{"compound": "Ta6WRh", "space_group": "I4/mmm", "method": "r2SCAN", "remark": "metallic, and in good metals electrons carry most of the heat", "Pugh's ratio B/G": 2.39, "longitudinal sound velocity v_L [km/s]": 4.64, "S-wave velocity V_S [km/s]": 2.40, "average sound speed v_avg [km/s]": 2.69, "Θ_D [K]": 311, "minimum phonon thermal conductivity [W/(m·K)]": 0.79}
{"compound": "Zr5IrCu4", "space_group": "P4/mmm", "method": "r2SCAN", "remark": "metallic, and in good metals electrons carry most of the heat", "Pugh's ratio B/G": 3.64, "longitudinal sound velocity v_L [km/s]": 4.67, "S-wave velocity V_S [km/s]": 2.09, "average sound speed v_avg [km/s]": 2.36, "Θ_D [K]": 271, "minimum phonon thermal conductivity [W/(m·K)]": 0.73}
{"compound": "C10H24N2O2", "space_group": "P21", "method": "r²SCAN+rVV10", "Pugh's ratio B/G": 2.09, "longitudinal sound velocity v_L [km/s]": 4.21, "S-wave velocity V_S [km/s]": 2.27, "average sound speed v_avg [km/s]": 2.54, "Θ_D [K]": 389, "minimum phonon thermal conductivity [W/(m·K)]": 1.3}
{"compound": "WIrB4", "space_group": "P-6m2", "method": "r2SCAN", "remark": "metallic, and in good metals electrons carry most of the heat", "Pugh's ratio B/G": 1.63, "longitudinal sound velocity v_L [km/s]": 6.81, "S-wave velocity V_S [km/s]": 3.95, "average sound speed v_avg [km/s]": 4.39, "Θ_D [K]": 619, "minimum phonon thermal conductivity [W/(m·K)]": 1.8}